compound	space group	system	method	remark	result
kesterite Cu2ZnGeS4	I-4	+3% biaxial strain in the (110) plane, other dimensions held	HSE06	-	average nearest-neighbor distance 2.306 Å; distance from zinc to the closest atom in its first coordination shell 2.383 Å; longest center-to-vertex distance in the Zn coordination polyhedron 2.397 Å
Sc2VZn	P4/mmm	on the lattice of Sc2NbZn	MS1	doubtful	mean Fermi velocity ⟨v_F⟩ 2.555 10⁵ m/s
TaVGe	Fmmm	on the lattice of TaNbGe	PBEsol	-	DOS near E_F (about ±0.2 eV) 0.984 states/eV per atom; ħω_p (directional average) 3.094 eV; direction-averaged resistivity scaling figure of merit (ρ_0λ) 13.44 10⁻¹⁶ Ω m²
Mg2HgZnS4	R3m	-	r2SCAN	-	lowest Γ-point phonon frequency excluding acoustic modes (imaginary reported as negative) 26.93 cm-1; lattice thermal conductivity perpendicular to the c axis at 300 K 5.194 W/m·K
Ti2Ir2BiSb	P-4m2	-	HSE06	without LO-TO splitting	maximum zone-center phonon frequency (no LO-TO splitting) 277 cm-1
TiTa3C2P2	P3m1	-	PBEsol	-	formation energy per atom -1.0 eV atom⁻¹
Sc2YN3	Cmcm	-	PBEsol	-	bulk elastic modulus 193 GPa
Ga7P2As5	R3m	-	PBEsol	without LO-TO splitting	maximum zone-center phonon frequency (no LO-TO splitting) 366 cm-1